Calculated properties

formula  symmetry  system  functional  calculated band gap Eg [eV]
Cu2HgGeTe4  #39  -  MS-PBEl  0.00
PdS6Br2  #2  -  HSE  2.04
4H-Ge  -  [11-20], [1-100] shear strain component = +3%  r²SCANh  0.55
Hf2ZrO  #9  (001) plane strained biaxially by +0.5%  HISS  0.00